PBE gives a neutral vacancy on the tellurium sublattice (V$_{\mathrm{Te}}$) (site 3 of 6) in HgZnTe$_2$ (P3m1) (36-atom host supercell) a mean radial shift ⟨Δr⟩ of the defect's first neighbours (negative if inward) of -0.357 Å and a displacement d$_{max}$ of the most displaced host atom of 0.763 Å.
PBEsol gives a neutral nickel antisite on the silicon site (Ni$_{\mathrm{Si}}$) in orthorhombic Ni$_2$Si (24-atom host supercell) a mean radial shift ⟨Δr⟩ of the defect's first neighbours (negative if inward) of 0.039 Å and a displacement d$_{max}$ of the most displaced host atom of 0.127 Å.